| Compound | Space group | System | expt. | Theory | Remark | Result |
|---|---|---|---|---|---|---|
| Ga₂Al₅N₇ | C2/m | oxygen-for-nitrogen substitution (next to 5 Al and 1 Ga), x_O = 7.14% | - | r2SCAN | - | lattice constant a 9.215 Å; lattice constant b 4.093 Å; lattice constant c 6.570 Å; mean distance from the doped site to its 6 nearest neighbours 2.129 Å; change in volume per atom 2.176 % |
| NbMo₃Se₄Te₄ | P3m1 | iodine-for-tellurium substitution (site 2 of 4), x_I = 6.25% | - | HISS | - | density of states within about 0.4 eV of the Fermi level 0.170 states/eV per atom |
| LaIrZn | P6̄m2 | (112̄0)-oriented surface, 8.6 Å thick film | - | r2SCAN | - | work function 3.32 eV |
| YNi₂Zn | Pmma | (001)-oriented surface, 6.5 Å thick film | - | LDA | - | density of states within about 0.2 eV of the Fermi level 0.626 states/eV per atom |
| Cs4Li3AgTi2Te8 | C2 | - | - | PET-MAD-S 1.6 (machine-learned potential) | - | transverse speed of sound in a polycrystal 1.291 km/s; elastic Debye temperature 129.2 K |
| PtI3 | P321 | - | - | MACE-MPA-0 (machine-learned potential) | - | volume 33.9 Å³ per atom |
| chalcopyrite ZnSiP2 | I-42d | - | formation enthalpy -123.9 kJ/mol, or -0.321 eV/atom | r2SCAN | - | formation energy -0.40 eV per atom |
| CrAu₅ | Cmmm | neutral chromium antisite on the gold site (site 2 of 3), 24-atom cell, Au-rich growth conditions | - | PBEsol | doubtful: the run may have ended in a false, metastable or unconverged electronic or spin state | formation energy 0.82 eV |
| Hf₂TaS₄Se₂ | P1̄ | chlorine-for-selenium substitution, substitution level 1/8 | - | rev-vdW-DF2 | - | density of states within about 0.4 eV of the Fermi level 0.300 states/eV per atom |
| RuPt₂Al₄ | R3̄m | (112̄0)-oriented surface, 10.5 Å thick film | - | HSE12s+SOC | doubtful: it includes the strain energy of another functional's geometry | surface energy 1.93 J/m² |
| MnSbTe | P3m1 | - | - | HSE06 | - | net magnetic moment 1.00 μB per atom |
| WCo2Ni | - | (100) film, about 9 Å thick ({110} on the underlying tetragonal axes), with Fe for the outermost Co | - | GAM | - | density of states within about 0.2 eV of the Fermi level 1.099 states/eV per atom; spin polarisation near the Fermi level -45.16 %; largest spin moment on one atom 2.709 μB |
| Ga₂Al₄P₅Se | Cm | distant dopant pair | - | HSE06 | - | calculated widest gap near the Fermi level 1.894 eV; calculated gap between filled and empty levels 0.000 eV |
| NiSi2 | Fm-3m | Mg substituting for Ni, 1 in 16 | - | HSE06 | doubtful | density of states within about 0.4 eV of the Fermi level 0.239 states/eV per atom |
| LiF₂H | R3̄m | - | formation enthalpy -938.05 kJ/mol | r2SCAN+D3(BJ) | doubtful: it includes the strain energy of another functional's geometry | formation energy -2.46 eV per atom |
| Ta₂VMoC₂ | P3m1 | neutral carbon interstitial, 24-atom cell, chemical potentials of the pure elements | - | PBEsol | - | formation energy -0.38 eV |